| Formula | Method | Remark | Static dielectric constant |
|---|---|---|---|
| a-(Ta2O5)0.89(La2O3)0.11 | r2SCAN | a learned potential made the glass | 19.3 |
| amorphous Al64Ti24La12 oxide | r2SCAN | a learned potential made the glass | 14.1 |